Simulation summary

Q: What does r²SCAN give for a Zn atom (neighbours O at 1.86, 1.88 and 1.89 Å; nearest metal Zn at 3.09 Å; 2.22 Å from the defect) at an O vacancy (charge +2; the missing O was bonded to 1 Ga and 2 Zn; nearest metals Zn at 2.2 Å, Zn at 2.4 Å, Ga at 2.5 Å, Ga at 2.7 Å and Ga at 2.7 Å) in amorphous InGaZnO₄ generated with a cooling rate of 270 K/ps (remark: such values missed their lab check; a learned potential made the glass; includes a lasting rearrangement of the glass)?
A: The ⁶⁷Zn C_Q is 59.6 MHz and the EFG asymmetry parameter η is 0.06.